Calculations on a Ga atom (neighbours O at 1.80, 1.86 and 1.87 Å; nearest metal Zn at 2.66 Å; 2.66 Å from the defect) with the most spin in its sphere at an O vacancy holding one H (charge 0; as H on metal; the missing O was bonded to 2 In and 2 Zn; nearest metals In at 2.0 Å, Zn at 2.2 Å, Zn at 2.2 Å, In at 2.2 Å and Ga at 2.7 Å) in low-density amorphous InGaZnO$_{4}$ (5.24 g/cm³) with r2SCAN (remark: not checked against measurements; a learned potential made the glass; it may ionize in a larger cell; this method's Ga and In couplings were 30 to 70% too small in two measured radicals; the isotropic part lacks core polarization; this form is never the stable one in HSE06) yield an isotropic hyperfine parameter for ⁶⁹Ga of 1487 MHz, a principal hyperfine parameter A$_{ii}$(⁶⁹Ga), smallest by absolute value of 1421 MHz, an intermediate-magnitude principal value of the ⁶⁹Ga hyperfine tensor of 1427 MHz and a ⁶⁹Ga hyperfine principal value (largest in magnitude) of 1614 MHz. Calculations on a Ga atom (neighbours O at 1.81, 1.88 and 2.00 Å; nearest metal Ga at 2.81 Å; 3.19 Å from the defect) with the most spin in its sphere at an O vacancy holding one H (charge 0; as H on metal; the missing O was bonded to 3 Ga; nearest metals Ga at 2.1 Å, Ga at 2.3 Å, Ga at 2.5 Å, Ga at 3.2 Å and In at 3.4 Å) in amorphous In-Ga oxide (In:Ga = 1:5) with HSE06 on r2SCAN geometries (remark: not checked against measurements; a learned potential made the glass; this method's Ga and In couplings were 30 to 70% too small in two measured radicals; the isotropic part lacks core polarization; this form is never the stable one in HSE06) yield an isotropic hyperfine parameter for ⁶⁹Ga of 2750 MHz, a principal hyperfine parameter A$_{ii}$(⁶⁹Ga), smallest by absolute value of 2677 MHz, an intermediate-magnitude principal value of the ⁶⁹Ga hyperfine tensor of 2680 MHz and a ⁶⁹Ga hyperfine principal value (largest in magnitude) of 2893 MHz. With r2SCAN, we obtain for the metal with the most spin at an O vacancy holding one H (charge 0; with one electron trapped on metals) in amorphous Ga$_{2}$O$_{3}$ (a-Ga$_{2}$O$_{3}$) (remark: not checked against measurements; a learned potential made the glass; this method's Ga and In couplings were 30 to 70% too small in two measured radicals; the isotropic part lacks core polarization; such forms are almost never the stable ones; some sites may ionize in a larger cell) a ⟨A$_{iso}$(⁶⁹Ga)⟩ over 33 sites where that is Ga of 2907 MHz, an A$_{iso}$(⁶⁹Ga), minimum over 33 sites where that is Ga of 980 MHz, a maximum isotropic hyperfine coupling constant of ⁶⁹Ga over 33 sites where that is Ga of 4874 MHz, a scatter (1σ) of the isotropic ⁶⁹Ga hyperfine coupling over 33 sites where that is Ga of 1146 MHz and an isotropic ⁶⁹Ga hyperfine coupling (mean over the 18 sites where it's bonded to 3 O) of 3037 MHz.